the gas-phase dissociative electron attachment e⁻ + NbF4(OtBu) → NbF3(OtBu) + F⁻ was studied in B2GP-PLYP-D3(BJ)//ωB97X-D3(BJ) (remark: not checked against measurements), where its reaction threshold energy from thermochemistry at 0 K equals 2.10 eV.